Simulation summary

a-InGaZnO₄, O atom (bonded to 2 In and 1 Ga; 2.77 Å from the defect) at interstitial H (charge -1; as H on metal; nearest metals Ga at 1.6 Å, Zn at 2.0 Å, Ga at 2.8 Å, In at 3.0 Å and Ga at 3.3 Å) | HSE06 on r2SCAN geometries (remark: such values missed their lab check; a learned potential made the glass; usually not the lowest form at this charge; includes a lasting rearrangement of the glass) | ¹⁷O QCC (C_Q): 4.60 MHz
amorphous In-Ga-Zn oxide (In:Ga:Zn = 1:3:2), O atom (bonded to 4 Zn at 1.91 to 2.01 Å), defect-free, quenched sample 5 | r2SCAN meta-GGA (remark: such values missed their lab check; a learned potential made the glass) | ¹⁷O QCC (C_Q): 1.87 MHz | EFG tensor asymmetry: 0.81
amorphous indium gallium zinc oxide with an atomic ratio of In:Ga:Zn = 3:1:2, O atom (bonded to 3 In and 1 Zn at 1.94 to 2.25 Å), defect-free, quenched sample 4 | HSE06 on r2SCAN geometries (remark: such values missed their lab check; a learned potential made the glass) | ¹⁷O QCC (C_Q): 1.47 MHz
a-InZnO (In:Zn = 1:2), O atom (bonded to 3 In and 1 Zn; 3.09 Å from the defect) at an O vacancy holding one H (charge -1; as H on metal; the missing O was bonded to 2 In and 2 Zn; nearest metals Zn at 1.9 Å, Zn at 2.0 Å, In at 2.2 Å, In at 2.4 Å and Zn at 3.3 Å) | r2SCAN meta-GGA (remark: such values missed their lab check; a learned potential made the glass; it may ionize in a larger cell; metals trap two of the electrons, and in HSE06 such forms are almost never as stable as charge +1; the sign means little, as η is near 1) | ¹⁷O QCC (C_Q): -1.88 MHz | EFG tensor asymmetry: 0.92